DFT results

r²SCAN run on Al3ReZr2 in #194 finished: shear modulus = 99 GPa, Young's modulus E = 244 GPa
GGA-PBEsol run on BeZnCd2Te4 in #7 finished: E_f = -0.37 eV/atom
r²SCAN run on Ba2BiV2O11P in #14 finished: E_f = -2.71 eV/atom
r²SCAN run on A15 Zr3Au in Pm-3n, interstitial O finished: interstitial oxygen binding energy = 4.67 eV, relaxation volume Ω_rel of an interstitial oxygen atom = 10.9 Å^3, total magnetic moment of the cell with one extra O atom relative to the pristine cell = 0.00 μB
r²SCAN+D4 run on ordered WTe0.25S1.75 in #160, (01-18) face (remark: may be polar) finished: surface energy per unit area = 0.91 J m-2
r²SCAN run on NbFeO4 in #109, (100) face finished: ionization energy = 7.18 eV
r²SCAN run on Hf7Ta2N9 in Fm-3m finished: calculated energy band gap = 0.00 eV
HSE run on B3S3Cl3 in #176 finished: calculated energy band gap = 4.75 eV